{"compound": "Fe₄PtPd₃", "space_group": "#65", "system": "point defect Vac_Pd⁰ (site 2 of 3), pure-element reservoirs, 32-atom supercell", "method": "DFT (PBEsol)", "energy of formation [eV]": 2.26}
{"compound": "Mg₅Sn₂", "space_group": "#15", "system": "point defect Vac_Sn⁰, in the magnesium-rich limit, using a cell of 28 atoms", "method": "hybrid DFT (HSE06)", "remark": "doubtful: it includes the strain energy of another functional's geometry", "energy of formation [eV]": 0.90}
{"compound": "SnGeO₂", "space_group": "#129", "system": "point defect Hᵢ⁰, pure-element reservoirs, 32-atom supercell", "method": "DFT (LDA)", "remark": "doubtful: it includes the strain energy of another functional's geometry", "energy of formation [eV]": 0.96}
{"compound": "Sc₄PdCu₂Ga", "space_group": "#166", "system": "point defect Vac_Cu⁰, pure-element reservoirs, 32-atom supercell", "method": "DFT (r2SCAN)", "energy of formation [eV]": 0.99}
{"compound": "Ni₉Ge₂As", "space_group": "#123", "system": "point defect Ge_Ni⁰ (site 4 of 4), pure-element reservoirs, 48-atom supercell", "method": "DFT (LDA)", "remark": "doubtful: it includes the strain energy of another functional's geometry", "energy of formation [eV]": 1.14}
{"compound": "InBPAs", "space_group": "Pmm2", "system": "neutral In-on-P antisite, 32-atom cell, from the pure elements", "method": "hybrid DFT (HSE06)", "remark": "doubtful: it includes the strain energy of another functional's geometry", "energy of formation [eV]": 1.42}
{"compound": "Ba4In2O", "space_group": "P21/m", "system": "neutral O vacancy, 28-atom cell, from the pure elements", "method": "MACE-MPA-0 (machine-learned potential)", "energy of formation [eV]": 5.47}
{"compound": "Au₆AgSn", "space_group": "#187", "system": "point defect Agᵢ⁰, pure-element reservoirs, 24-atom supercell", "method": "r²SCAN+SOC", "remark": "doubtful: it includes the strain energy of another functional's geometry", "energy of formation [eV]": 1.66}
{"compound": "Ge₂TeS₂", "space_group": "#9", "system": "point defect Vac_S⁰ (2-fold site), pure-element reservoirs, 30-atom supercell", "method": "DFT (r2SCAN)", "energy of formation [eV]": 1.28}
{"compound": "Sr₃Rh₂Cu", "space_group": "#167", "system": "point defect Vac_Sr⁰, pure-element reservoirs, 24-atom supercell", "method": "DFT (r2SCAN)", "energy of formation [eV]": 2.13}
{"compound": "MgHg2Zn2Te5", "space_group": "Cm", "system": "neutral Hg-on-Zn antisite (site 1 of 2), 30-atom cell, from the pure elements", "method": "DFT (r2SCAN)", "energy of formation [eV]": 0.63}
{"compound": "NaLiH₂S₂", "space_group": "#5", "system": "point defect Li_Na⁰, pure-element reservoirs, 24-atom supercell", "method": "hybrid DFT (HSE06)", "energy of formation [eV]": -0.06}
{"compound": "Be₁₇Zr₂", "space_group": "#166", "system": "point defect Vac_Be⁰ (10-fold site), in the beryllium-rich limit, using a cell of 38 atoms", "method": "DFT (PBEsol)", "energy of formation [eV]": 2.01}
{"compound": "CaCoGa₆", "space_group": "#123", "system": "point defect Vac_Ga⁰ (9-fold site), pure-element reservoirs, 32-atom supercell", "method": "DFT (PBEsol)", "energy of formation [eV]": 1.49}
{"compound": "Hf₃Co₃Ga", "space_group": "#63", "system": "point defect Vac_Hf⁰ (6-fold site), pure-element reservoirs, 42-atom supercell", "method": "vdW-DF2", "remark": "doubtful: it includes the strain energy of another functional's geometry", "energy of formation [eV]": 2.00}
{"compound": "NbW₃S₆Se₂", "space_group": "#44", "system": "point defect Vac_W⁰ (next to 3 S and 3 Se), pure-element reservoirs, 24-atom supercell", "method": "rev-vdW-DF2", "remark": "doubtful: it includes the strain energy of another functional's geometry", "energy of formation [eV]": 4.93}